## La2S3 in Pnma, no. 62
PBE0 results
theoretical electronic band gap: 2.4 eV
measured: La2S3 (phase not stated): band gap 2.91 eV